DFT results

Q: What does DFT (r2SCAN) give for an In atom (bonded to 5 O; 3.42 Å from the defect) at interstitial H (charge -1; as a hydroxyl; nearest metals Ga at 2.2 Å, In at 2.6 Å, In at 2.6 Å, Zn at 2.9 Å and In at 3.4 Å) in non-crystalline InGaZnO4 formed by cooling at 270 kelvin per picosecond (remark: not checked against measurements; a learned potential made the glass; it may ionize in a larger cell; metals trap two of the electrons, and in HSE06 such forms are almost never as stable as charge +1; without the cell's charged background, about 0.2 eV higher per unit of positive charge; with the core hole its sign may differ)?
A: The initial-state In 1s binding-energy shift (relative to its element's mean in the defect-free film) is 0.04 eV and the initial-state In 1s binding-energy shift (relative to the same atom without the defect) is 0.03 eV.